[DFT-PBEsol] orthorhombic ZrCo5NiGe6 [Cmm2], +2% biaxial strain in the (010) plane, other dimensions held: electronic DOS in a window of about ±0.4 eV centered on the Fermi energy = 0.775 states/eV per atom, spin polarisation near the Fermi level = 1.17 %, maximum spin magnetic moment on a single atom = 0.110 μ_B, average in-plane stress (tensile positive) = 8.684 GPa
[DFT-r2SCAN] La2AsTe [Cmme]: electronic DOS in a window of about ±0.4 eV centered on the Fermi energy = 0.451 states/eV per atom, Voigt–Reuss–Hill shear modulus = 34.95 GPa, modulus of elasticity (Hill average) = 88.46 GPa, Poisson's ratio (Hill) = 0.266, isotropic aggregate V_P = 4.191 km/s, polycrystalline transverse sound velocity = 2.368 km/s
[DFT-HSE06] V11Mo [Immm] (remark: doubtful: it relaxed to a cell whose proportions differ from the given one's by over 8%): electronic DOS in a window of about ±0.4 eV centered on the Fermi energy = 0.926 states/eV per atom
[BEEF-vdW] orthorhombic Ru6Cd5P [Immm], at 5 GPa: electronic DOS in a window of about ±0.4 eV centered on the Fermi energy = 1.028 states/eV per atom, spin polarisation near the Fermi level = -5.18 %, maximum spin magnetic moment on a single atom = 0.722 μ_B
[LAK] orthorhombic FeAg3F7 [Cmmm], +3.6% shear strain between [100] and [001]: electronic DOS in a window of about ±0.4 eV centered on the Fermi energy = 0.337 states/eV per atom, spin polarisation near the Fermi level = 61.91 %, maximum spin magnetic moment on a single atom = 4.285 μ_B
[DFT-HSE06] monoclinic La3YAu4Sn4 [C2/m]: electronic DOS in a window of about ±0.4 eV centered on the Fermi energy = 0.334 states/eV per atom
[DFT-HSE06] orthorhombic TaSn2 [Fddd]: electronic DOS in a window of about ±0.4 eV centered on the Fermi energy = 0.407 states/eV per atom
[HSEsol+SOC] MgZrCuRh [P-42m]: electronic DOS in a window of about ±0.4 eV centered on the Fermi energy = 0.496 states/eV per atom
[DFT-r2SCAN] cubic Ru11Si5 [Pm-3m], on the lattice of Fe11Si5: electronic DOS in a window of about ±0.4 eV centered on the Fermi energy = 0.678 states/eV per atom, Voigt–Reuss–Hill shear modulus = 115.2 GPa, modulus of elasticity (Hill average) = 327.1 GPa, c11 = 711.1 GPa, c12 = 661.2 GPa, c44 = 275.8 GPa
[DFT (LDA)] trigonal Ga3Al5N7Sb [P3m1]: electronic DOS in a window of about ±0.4 eV centered on the Fermi energy = 0.078 states/eV per atom
[r2SCAN+SOC] Pt2GeSn [Pmma]: electronic DOS in a window of about ±0.4 eV centered on the Fermi energy = 0.382 states/eV per atom
[DFT (LDA)] triclinic Nb9S8 [P1]: electronic DOS in a window of about ±0.4 eV centered on the Fermi energy = 0.462 states/eV per atom
[SOGGA] triclinic Zr4ZnCdC [P-1]: electronic DOS in a window of about ±0.4 eV centered on the Fermi energy = 0.769 states/eV per atom
[DFT-PBEsol] orthorhombic URh2Si2 [Fmmm]: electronic DOS in a window of about ±0.4 eV centered on the Fermi energy = 1.494 states/eV per atom, maximum spin magnetic moment on a single atom = 1.692 μ_B; vs measured: URh2Si2 (ThCr2Si2 type, I4/mmm): ordered moment 1.95 μB (for U)
[optB86b-vdW] orthorhombic V2TiReS8 [Pmm2]: electronic DOS in a window of about ±0.4 eV centered on the Fermi energy = 0.301 states/eV per atom, spin polarisation near the Fermi level = 23.16 %, maximum spin magnetic moment on a single atom = 0.780 μ_B
[DFT-r2SCAN] triclinic GaVSe4 [P-1] (remark: doubtful: this method may have relaxed the cell to another structure than the given one): electronic DOS in a window of about ±0.4 eV centered on the Fermi energy = 0.289 states/eV per atom, spin polarisation near the Fermi level = 39.81 %, maximum spin magnetic moment on a single atom = 1.735 μ_B, energy difference ΔE with respect to the Pnc2 ordered configuration = -53.24 meV/atom
[DFT-r2SCAN] trigonal NbMo2SiC4 [P3m1], P3m1 order with 10% unlike pairs: electronic DOS in a window of about ±0.4 eV centered on the Fermi energy = 0.499 states/eV per atom, total energy with respect to the P3m1 configuration with 20% unlike-atom pairs = 10.79 meV/atom
[rev-vdW-DF2] trigonal In4Ga2N5As [P3m1]: electronic DOS in a window of about ±0.4 eV centered on the Fermi energy = 0.207 states/eV per atom
[DFT-PBEsol] orthorhombic Pt2Ag5Au5 [Pmmm]: electronic DOS in a window of about ±0.4 eV centered on the Fermi energy = 0.383 states/eV per atom
[DFT-r2SCAN] monoclinic Ca2CoPt3 [C2/m]: electronic DOS in a window of about ±0.4 eV centered on the Fermi energy = 0.529 states/eV per atom, Voigt–Reuss–Hill shear modulus = 56.66 GPa, modulus of elasticity (Hill average) = 148.0 GPa, maximum spin magnetic moment on a single atom = 1.954 μ_B, Poisson's ratio (Hill) = 0.306, isotropic aggregate V_P = 4.265 km/s
[DFT-PBEsol] orthorhombic WSi2 [Pnma], +1.6% biaxial strain in the (001) plane: electronic DOS in a window of about ±0.4 eV centered on the Fermi energy = 0.104 states/eV per atom, E_strained − E_unstrained = 9.690 meV/atom, average in-plane stress (tensile positive) = 6.715 GPa
[TPSS] Ba5Mg6 [P-6m2]: electronic DOS in a window of about ±0.4 eV centered on the Fermi energy = 1.056 states/eV per atom
[r2SCAN-L] orthorhombic Ag3AlF8 [C222], +1% uniaxial strain along [100]: electronic DOS in a window of about ±0.4 eV centered on the Fermi energy = 0.516 states/eV per atom
[DFT (LDA)] rhombohedral Pt3O8 [R-3]: electronic DOS in a window of about ±0.4 eV centered on the Fermi energy = 0.607 states/eV per atom
[vdW-DF-C09] orthorhombic Zr2TiPd2Si3 [Cmc2_1], on the lattice of Zr2TiCo2Si3: electronic DOS in a window of about ±0.4 eV centered on the Fermi energy = 0.460 states/eV per atom
[DFT-PBEsol] orthorhombic NiCo3Si8 [Cmmm], -2.4% biaxial strain in the (001) plane, other dimensions held: electronic DOS in a window of about ±0.4 eV centered on the Fermi energy = 0.265 states/eV per atom, E_strained − E_unstrained = 21.34 meV/atom, average in-plane stress (tensile positive) = -11.90 GPa
[DFT-PBEsol] trigonal GeSn11 [P31m]: electronic DOS in a window of about ±0.4 eV centered on the Fermi energy = 0.098 states/eV per atom
[DFT-r2SCAN] trigonal RaSr2Hg6As6 [P-31m] (remark: doubtful): electronic DOS in a window of about ±0.4 eV centered on the Fermi energy = 0.091 states/eV per atom
[DFT-PBEsol] monoclinic TaNbSi2P2 [Pm]: electronic DOS in a window of about ±0.4 eV centered on the Fermi energy = 0.450 states/eV per atom, Poisson's ratio (Hill) = 0.316, isotropic aggregate V_P = 5.793 km/s, polycrystalline transverse sound velocity = 3.002 km/s, θ_D from elastic constants = 395.1 K
[rev-vdW-DF2] orthorhombic TiNb2MoS8 [Imm2], at 1.5 GPa: electronic DOS in a window of about ±0.4 eV centered on the Fermi energy = 0.646 states/eV per atom
[DFT (LDA)] rhombohedral Ba3Cr2O8 [R-3m], +2.25% biaxial strain in the (10-10) plane, other dimensions held: electronic DOS in a window of about ±0.4 eV centered on the Fermi energy = 0.406 states/eV per atom, spin polarisation near the Fermi level = 92.49 %, maximum spin magnetic moment on a single atom = 0.841 μ_B, E_strained − E_unstrained = 9.786 meV/atom, average in-plane stress (tensile positive) = 4.349 GPa
[rev-vdW-DF2] hexagonal ordered SnSe1.5Te0.5 [P-6m2], on the lattice of Ti2Se3Te: electronic DOS in a window of about ±0.4 eV centered on the Fermi energy = 0.599 states/eV per atom